optB88-vdW run on KPb2O6I [Fm-3m] (remark: doubtful: it includes the strain energy of another functional's geometry) finished: formation energy = -0.88 eV per atom
PET-MAD-S 1.6 (machine-learned potential) run on NaYIr5Au5 [Cmm2] finished: formation energy = 0.00 eV per atom
PBE run on TmCrSi [Pnma] finished: formation energy = -0.39 eV per atom
AM05 run on AuCrTe2 [P-3m1] (remark: doubtful: it includes the strain energy of another functional's geometry) finished: formation energy = 0.09 eV per atom
PBE run on Sc2InGaN4 [R-3m] (remark: doubtful: it includes the strain energy of another functional's geometry) finished: formation energy = -0.82 eV per atom
PET-OMAD-S (machine-learned potential) run on Al3GaSb2As2 [Fmm2] finished: formation energy = -0.23 eV per atom
PBE+D3(BJ) run on Ga2AlSb3 [P63mc] finished: formation energy = -0.10 eV per atom
PBEsol run on Ba3In2O3S3 [Imm2] finished: formation energy = -1.73 eV per atom
PBEsol run on MnZrO3 [R-3] finished: formation energy = -2.59 eV per atom
PW91 run on magnesium silicon nitride [R3m] finished: formation energy = -0.98 eV per atom
PBEsol run on ordered SnS0.4Te0.6 [I4/mmm] finished: formation energy = -0.31 eV per atom
PBEsol run on MgYLuO4 [I4mm] finished: formation energy = -3.21 eV per atom
PBE run on HfNiGe2Si2 [C2] (remark: doubtful: it includes the strain energy of another functional's geometry) finished: formation energy = -0.05 eV per atom
PBE run on MnCoPtPd [Pmm2] finished: formation energy = -0.16 eV per atom
PBE run on CaCu2Ge2 [I4/mmm] finished: formation energy = -0.37 eV per atom
PBEsol run on CsCuI3 [C2221] finished: formation energy = -0.87 eV per atom
PBE+U run on K3Ni2Nb3O12 [P31m] finished: formation energy = -2.21 eV per atom
MACE-MPA-0 (machine-learned potential) run on Pt4Ni4Ge3Sn5 [Pm] finished: formation energy = -0.39 eV per atom
rSCAN run on MgScCH [P4/mmm] (remark: doubtful: it includes the strain energy of another functional's geometry) finished: formation energy = -0.44 eV per atom
PBEsol+D3(BJ) run on TlGaSSe [P-6m2] (remark: doubtful: it includes the strain energy of another functional's geometry) finished: formation energy = -0.35 eV per atom
PET-OMat-S (machine-learned potential) run on AgInSn [P3m1] finished: formation energy = 0.03 eV per atom
MACE-MPA-0 (machine-learned potential) run on ZnCdGe2O6 [R3] finished: formation energy = -1.63 eV per atom
WC run on ordered LiCl0.2Br0.8 [I4/mmm] (remark: doubtful: it includes the strain energy of another functional's geometry) finished: formation energy = -1.70 eV per atom
PBE+D3 run on InGaN2 [P3m1] (remark: doubtful: it includes the strain energy of another functional's geometry) finished: formation energy = -0.29 eV per atom
PET-MAD-S 1.6+D3(BJ) (machine-learned potential) run on PbMg5S3Se3 [Cm] finished: formation energy = -1.38 eV per atom
PBE run on CuPt-ordered GaInAs2 [R3m] (remark: doubtful: it includes the strain energy of another functional's geometry) finished: formation energy = -0.26 eV per atom
PW91 run on BaPb3Al2Bi2O12 [I4mm] (remark: doubtful: it includes the strain energy of another functional's geometry) finished: formation energy = -1.66 eV per atom
RPBE run on BST50 [Amm2] finished: formation energy = -2.93 eV per atom
PET-MAD-S 1.6 (machine-learned potential) run on ordered Ta0.75Nb0.25C [Cmmm] finished: formation energy = -0.73 eV per atom
PET-MAD-S 1.6 (machine-learned potential) run on Nb3Mo3C2N4 [P-3m1] finished: formation energy = -0.50 eV per atom
MACE-MPA-0+D3(BJ) (machine-learned potential) run on Sr2HfTiO6 [I4/m] finished: formation energy = -3.51 eV per atom
PBE run on Fe2CoAl [P4/mmm] finished: formation energy = -0.21 eV per atom